Calculated properties

formula, symmetry, case, theory, remark, result
Ga6P5As, P3m1, "neutral vacancy on the P sublattice (VP) (site 2 of 5), 36-atom host supercell", HSE06, doubtful, calculated widest DOS gap near the Fermi level EF 0.479 eV; net μ_spin per cell 1 μB
spinel ZnGa2O4, -, "neutral vacancy on the O sublattice (VO), 28-atom host supercell", HSE06@PBE, -, calculated widest DOS gap near the Fermi level EF 2.068 eV; calculated energy gap between occupied and unoccupied states 2.068 eV